Formula; Case; Functional; Remark; Core-level Hf 4f7/2 binding-energy shift (relative to the substrate's own line) [eV]; Initial-state part of the Hf 4f7/2 shift (relative to the substrate's own line) [eV]; Final-state (screening) part of the Hf 4f7/2 shift (relative to the substrate's own line) [eV]
aminated monoclinic HfO2(001), with 3.8 bridging NH2 and 3.8 bridging OH per nm²; "surface Hf atom (bonded to 6 O; 1.7 Å below the adsorbate-free surface's top heavy atom) beside intact adsorbed Cl2, coverage 0.95 per nm²"; r²SCAN ΔSCF on r²SCAN+rVV10 geometries; "its lab check passed, but had no case like this; the surface is metastable, as it has a lower form; at best metastable, as a reacted form is lower; a bond of the surface opens; less sure for a transition metal in a compound"; 0.08; -0.05; 0.13